First-principles data

With r²SCAN, we obtain for the cubic CNb<sub>3</sub>Re<sub>2</sub>(221) surface (P4<sub>1</sub>32) a surface energy per unit area of 2.73 J m⁻².
With r2SCAN+rVV10, we obtain for tetragonal ordered CdTe<sub>0.75</sub>Se<sub>0.25</sub> (I-42m) a bulk modulus K of 45 GPa.
With Meep, on r2SCAN, we obtain for rhombohedral Al<sub>3</sub>Hf<sub>2</sub>Zn (R-3m) a contrast for dense lines and spaces on the mask of 91.9 % and a reticle-induced offset in best focus between two pitches of 10.5 nm.
With AMSET without the carriers' screening of phonons (r2SCAN's bands fitted to HSE06's, with spin-orbit coupling), we obtain for monoclinic Mg<sub>2</sub>Ni<sub>3</sub>O<sub>8</sub> (C2/m) a μ<sub>n</sub> from AMSET at 600 K and 10¹⁹ electrons/cm³ of 4 cm² V⁻¹ s⁻¹.
With Boltzmann equation in r2SCAN+rVV10, we obtain for K2Ni3Se4 (Fddd) a fraction of the phonon thermal conductivity carried by interband tunneling at 300 K (r2SCAN BTE) of 7.68 %, a κ<sub>L</sub>,max/κ<sub>L</sub>,min at 300 K (r2SCAN, BTE) of 3.89, a lowest directional κ<sub>L</sub> at 300 K (r2SCAN, phonon BTE) of 0.56 W/(m K), an average phonon broadening relative to mode frequency at 300 K from the BTE with the r2SCAN functional of 1.70 % and a directionally averaged lattice thermal conductivity κ<sub>L</sub> at 300 K from the r2SCAN phonon BTE of 1.63 W/(m K).
Calculations on Sn2P2Se6 (P21/c) (temperature: 600, bands: hse06, carriers: electrons, doping: 19) with strained cells' stresses (r2SCAN+rVV10) yield a P-wave modulus (AMSET input) of 45 GPa.
Calculations on orthorhombic Si<sub>4</sub>Y<sub>3</sub>Zn<sub>4</sub> (Immm) with r2SCAN with the coupling to phonons yield a r2SCAN electronic specific heat coefficient γ, including any spin-orbit correction of 9.05 mJ/(mol K²).
Calculations on orthorhombic HgLiMg<sub>3</sub> (Cmcm) with r²SCAN yield a mean atomic volume of 19.7 Å³/atom.
Calculations on monoclinic Ho<sub>3</sub>LaS<sub>6</sub> (P2<sub>1</sub>/m) with r²SCAN yield a highest principal lattice thermal conductivity (LTC) at 300 K from an r2SCAN phonon BTE calculation of 4.31 W/(m K).
With r2SCAN+U, we obtain for orthorhombic CuMnO<sub>4</sub>V (Cmcm) (remark: without LO-TO splitting) a highest optical phonon frequency at Γ of 832 cm-1.
Calculations on cubic BPbSc<sub>3</sub> (Pm-3m) with r²SCAN yield a magnetic moment per atom of 0.00 μ_B/atom.
Calculations on the tetragonal C<sub>6</sub>N<sub>4</sub>(10-2) surface (P4<sub>2</sub>/mnm) with r²SCAN yield an ionization potential of 8.37 eV.
With r²SCAN, we obtain for Ca2PtO4 (I4/mmm) a G-modulus of 71 GPa and an elastic modulus of 184 GPa.
With HSE06, we obtain for monoclinic ordered CuAlTe<sub>0.5</sub>Se<sub>1.5</sub> (C2) (remark: with a line 83% as strong at 169 cm⁻¹) a HSE06 frequency of the most intense Raman mode in the 150–450 cm⁻¹ range of 177 cm-1.
With r²SCAN, we obtain for LiBa2Ag3Bi4 (P4mm) a formation energy per atom of -0.56 eV per atom.
Calculations on orthorhombic CoIr<sub>2</sub> (Immm) with Meep, on r2SCAN yield a contrast for dense lines and spaces on the mask of 92.9 % and a reticle-induced offset in best focus between two pitches of 13.2 nm.
Calculations on the orthorhombic HfRh<sub>2</sub>Si(021) surface (Cmcm) with r²SCAN yield a surface energy per unit area of 2.19 J m⁻².
Calculations on rutile GeO<sub>2</sub> (P4<sub>2</sub>/mnm) with r2SCAN with independent particles and HSE06's gap, at 589 nm yield a birefringence Δn at 589 nm for a photon energy below the direct gap of 0.075 and a sub-direct-gap refractive index n(589 nm) of 1.94.
Calculations on cubic Al<sub>5</sub>O<sub>8</sub>Zn (F-43m) (wavelength: 633, thickness: 10) with PBEsol yield a smallest principal plasma frequency ħω_p of 3.01 eV, an intermediate-to-maximum principal plasma frequency ratio of 1, an optical transmission window width above the lowest-energy plasmon of 4.92 eV, a reflectance at 633 nm of 2 %, a plasmonic figure of merit −ε′/ε″ at 633 nm of 0.00 and a L* of 15.
With r²SCAN, we obtain for orthorhombic AgPS<sub>4</sub>Zn (Pna2<sub>1</sub>) a formation energy per atom of -0.47 eV per atom.
With phonons at Γ and the response to a field (r2SCAN+rVV10), we obtain for cubic ordered In<sub>0.875</sub>Al<sub>0.125</sub>P (F-43m) a zero-frequency dielectric constant ε(0) given to AMSET of 12.0 and an effective polar phonon energy of 43 meV.
Calculations on monoclinic HfO<sub>2</sub> (P2<sub>1</sub>/c) with DD-r2SCANH with spin-orbit coupling yield a calculated band gap E<sub>g</sub> of 6.54 eV. As measured, HfO2 (P21/c) has a band gap of 5.8 eV (monoclinic).
Calculations on orthorhombic BiMg<sub>2</sub>N (Pnma) with HSE06 yield a calculated band gap E<sub>g</sub> of 0.00 eV.
Calculations on monoclinic C<sub>2</sub>Mn<sub>5</sub> (C2/c) (non-spin-polarized) with r²SCAN yield a formation energy per atom of 0.25 eV per atom.